First-principles data

Q: What does DFT-HSE06 give for Rh₂AuAl [#123]?
A: The formation energy is -0.5 eV per atom.

Q: What does SOGGA11 give for FeRuSi₂ [#123]?
A: The energy of mixing from FeSi and RuSi in the Pm-3m structure is 31.89 meV/atom.

Q: What does DFT-HSE06 give for Co2NiSn4 [R-3m]?
A: The theoretical band gap is 0.0 eV.

Q: What does DFT-PBEsol give for CdMg₅S₄Te₂ [#156] (remark: without LO-TO splitting)?
A: The highest zone-center phonon is 378 cm⁻¹.